Simulation summary

Crystal & Symmetry & System & Functional & Remark & Ionization potential (IP) [eV] \\
\hline
TiMnIrGe(110) surface & F-43m & top layer TiMnIrGe, then TiMnIrGe, from the bulk band edges & r2SCAN meta-GGA & - & 4.22 \\
DySBr(013) surface & Pmmn & top layer Br, then Dy, Br, 2 S, Dy and Br, from the bulk band edges & r2SCAN+rVV10 & 4f levels left out & 6.94 \\